Calculated properties

At the harmonic transition-state theory on RPBE//rev-vdW-DF2 level, RuCl2(CO)3(ads) → RuCl(CO)3(ads) + Cl(ads) on Ru(0001) at a Cl precoverage of 3.9 nm⁻² (A = 1.02 nm²) (remark: any barrier to entering the layer is left out; may be too fast, as any rise to the separated fragments isn't counted) shows a log10(s_r) at 300 °C, with s_r the reactive sticking coefficient without blocking by the layer of 0.0. At the harmonic transition-state theory on r²SCAN+rVV10//rev-vdW-DF2 level, the dissociation of adsorbed NbCl5 into adsorbed NbCl4 and Cl on the Nb-covered, Si-terminated NbSi2(10-12) surface (16.9 Nb nm⁻²) (A = 1.53 nm²) (remark: the same calculation in rev-vdW-DF2 missed its lab check on clean surfaces' barriers; the surface itself rearranges; counts from the reactant's rearranged layer; the top may be too high, as its layer is in a higher form than the reactant's; the layer is metastable; only an estimate, as no saddle converged; may be too fast, as any rise to the separated fragments isn't counted) shows a common logarithm of the reaction probability per molecule striking the surface from the gas at 300 °C of 0.0.